| compound | symmetry | system | theory | mean density of states in a window of roughly ±0.4 eV centred on EF [states/eV per atom] |
|---|---|---|---|---|
| La2Zn4Al3Si | No. 21 | Mg_Zn (site 2 of 3), 1 in every 12 substituted | vdW-DF2 | 0.308 |
| Ag2Cu3Al2 | P3m1 | - | r²SCAN | 0.225 |